Computed values

Calculations on TaAs (tantalum arsenide) in I4₁md with PBE yield an average volume per atom of 17.6 Å³/atom.

With PBE, we obtain for ZrNiGe₂ (zirconium nickel germanide) in Pmn2₁ an average volume per atom of 16.5 Å³/atom.